- reaction Ru(C6H6)(tmm)(g) + 8 O3(g) → Ru(s) + C6H6(g) + 4 CO2(g) + 3 H2(g) + 8 O2(g), tmm: trimethylenemethane: optB88-vdW//rev-vdW-DF2 (remark: this method missed its lab check, putting depositions too far uphill) reaction energy from total electronic energies -28.43 eV, reaction free energy ΔG(T = 200 °C, p<sub>i</sub> = 1 bar for each gas) -33.32 eV, reaction free energy ΔG(T = 300 °C, p<sub>i</sub> = 1 bar for each gas) -34.26 eV, reaction free energy ΔG(T = 400 °C, p<sub>i</sub> = 1 bar for each gas) -35.19 eV
- reaction MoH2Cp2(g) + 5/6 (CH3)3CNH2(g) → Mo(s) + 7/3 cyclo[CH2CH2CH2CHCH](g) + 5/6 CH3CN(g): rev-vdW-DF2 (remark: this method missed its lab check, putting depositions too far uphill) reaction energy from total electronic energies 0.10 eV, reaction free energy ΔG(T = 200 °C, p<sub>i</sub> = 1 bar for each gas) -0.95 eV, reaction free energy ΔG(T = 300 °C, p<sub>i</sub> = 1 bar for each gas) -1.18 eV, reaction free energy ΔG(T = 400 °C, p<sub>i</sub> = 1 bar for each gas) -1.41 eV